When Sn2CaBaGe2 [P-3m1] is calculated with r2SCAN, the cell volume per atom is 29.2 Å³/atom.
We ran r²SCANh on Mg3WO6 [P21/c] and found that its calculated direct band gap is 4.53 eV, its calculated energy gap including spin-orbit interaction is 4.43 eV, its D_calc is 5.79 g/cc and its energy relative to competing phases is 65 meV per atom.
When MnHfSiH(001) surface [P4/nmm] is calculated with r2SCAN, the work function Φ is 3.94 eV.
We ran r2SCAN on MoTl2O6 [P6_3/mcm] and found that its ΔH_f is -1.11 eV per atom.
We ran r2SCAN on ZnZrO3 [Pc] and found that its D_calc is 5.83 g/cc, its energy relative to competing phases is 28 meV per atom and its cohesive energy (E_coh) is 6.01 eV per atom.
We ran r2SCAN on Cu2Mn [C2/m] and found that its D_calc is 8.14 g/cc, its cohesive energy (E_coh) is 3.70 eV per atom and its N(E_F) is 0.348 per eV per atom.
When Zr3CsF13(10-12) surface [P6_3mc] is calculated with r2SCAN (remark: perhaps lowered by a distortion), the E_surf is 0.37 J/m².
When Heusler MnCo2Si(331) surface is calculated with r²SCAN+rVV10, the work function Φ is 4.42 eV.
When Al5Be19Fe5B [R3m] is calculated with r2SCAN, the bulk modulus B_0 is 144 GPa.
When MoHfC2 [R3m] is calculated with r2SCAN, the D_calc is 10.86 g/cc, the energy relative to competing phases is 103 meV per atom, the cohesive energy (E_coh) is 7.33 eV per atom and the N(E_F) is 0.02 per eV per atom.
When Rb3KB4F16(10-1) surface [P2_1/m] is calculated with r2SCAN, the E_surf is 0.19 J/m².
We ran r²SCAN+rVV10 on SnSb2Se3S [Pnma] and found that its cell volume per atom is 26.9 Å³/atom.
We ran r2SCAN on SnZn3Ti2 [Cmcm] and found that its ΔH_f is -0.27 eV per atom.
When VGaO3 [R3c] is calculated with r²SCAN+U, the ΔH_f is -2.31 eV per atom.
When VSnAs2 [C2/m] is calculated with r²SCAN+rVV10, the D_calc is 7.06 g/cc, the energy relative to competing phases is 82 meV per atom, the cohesive energy (E_coh) is 3.93 eV per atom and the N(E_F) is 0.26 per eV per atom.
We ran HSEsol on Cs4AgSb2Cl12 [P4/mmm] and found that its calculated bandgap energy is 0.00 eV.